crystal & symmetry & case & method & remark & highest zone-center phonon [cm-1] \\
\hline
cubic Co$_2$GaGe & Fm$\bar{3}$m, cubic & (001)-plane biaxial strain: +1.5% & DFT-PBEsol & without LO-TO splitting & 218 \\